Simulation summary

When P at the Σ13 (431)[-111] symmetric tilt grain boundary in fcc Cu (one solute per 0.98 nm² of boundary area) is calculated with DFT-r2SCAN (remark: not checked against measurements), the surface segregation energy from a substitutional site in bulk Cu, solute at its most stable site on either fracture surface (negative if bound) is -1.58 eV.
When Si at the coincidence interface of Cu(001) with TiN(001) (one solute atom per 0.83 nm², matched at 13:9 surface cells, rotated by 33.7°, TiN strained by 1.5% and 1.5%) is calculated with DFT-r2SCAN (remark: not checked against measurements; an idealized interface, with no sites tried inside the TiN), the E_seg^FS, solute from a bulk substitutional site in Cu to the TiN fracture surface (negative = binding) is 0.93 eV.
When molybdenum at the coincidence-lattice interface of copper (111) with the nitrogen-terminated (0001) face of WC-type TaN (0.66 nm² of interface per solute atom, surface cell ratio 4:3, relative rotation 30°, residual TaN strain -0.6% / -0.6%) is calculated with DFT-r2SCAN (remark: not checked against measurements; an idealized interface, with no sites tried inside the TaN; the two sides sheared, so it depends on the coverage; the fracture surfaces are metastable), the ΔE_seg (free surface) for a solute moving from a bulk Cu substitutional site onto the Cu fracture surface, negative if bound is 0.03 eV.